Within r2SCAN+rVV10, the reaction O-[C3H9Si]* + HfCpCl3 → O-Hf(C5H5)Cl2* + [C3H9Si]Cl (HfCpCl3 = trichloro(cyclopentadienyl)hafnium) at a full inhibitor layer of (dimethylamino)trimethylsilane (bound by SiMe3(NMe2) + H* → SiC3H9* + C2H7N; 2.5 per nm²) on non-crystalline HfO₂ with 6.7 surface OH groups per square nanometer (1.19 nm² cell) (remark: one patch of a glass that a learned potential made) is found to have a Bader charge on the reacting O atom in the transition state of -1.42 e, a Bader charge on the reacting Si atom in the transition state of 2.91 e, a Bader charge on the reacting Hf atom in the transition state of 2.41 e and a Bader charge on the reacting Cl atom in the transition state of -0.72 e.
The reaction O-H* + TiBr4 → O-TiBr3* + HBr at a full inhibitor layer of (dimethylamino)trimethylsilane (bound by SiMe3(NMe2) + H* → SiC3H9* + C2H7N; 2.8 per nm²), less one molecule per cell, on non-crystalline SiO₂ with 4.1 surface OH groups per square nanometer (1.45 nm² cell) was studied in r2SCAN+rVV10 (remark: one patch of a glass that a learned potential made; the slab has a lower form), where its Bader charge on the reacting O atom in the transition state equals -1.42 e, its Bader charge on the reacting H atom in the transition state equals 0.42 e, its Bader charge on the reacting Ti atom in the transition state equals 1.98 e and its Bader charge on the reacting Br atom in the transition state equals -0.45 e.